4H-GaSe, +1% uniaxial strain along [1-100]
functional: r²SCAN+D3(BJ)
energy relative to the unstrained cell: 0.721 meV/atom
uniaxial stress, positive in tension: 0.938 GPa

Cs2 I4 Se1 (#139), -2.4% biaxial strain in the (001) plane
functional: r²SCAN+D3(BJ)
energy relative to the unstrained cell: 3.058 meV/atom
mean in-plane stress, positive in tension: -0.429 GPa

Li2TiN2 (P-3m1), +2.4% uniaxial strain along [1-100]
functional: PET-MAD-S 1.6+D3(BJ) (machine-learned potential)
energy relative to the unstrained cell: 5.033 meV/atom
uniaxial stress, positive in tension: 7.809 GPa

α-Si3N4 (P31c), +4.5% shear strain between [0001] and [11-20]
functional: r2SCAN meta-GGA
energy relative to the unstrained cell: 9.061 meV/atom
shear stress: 6.194 GPa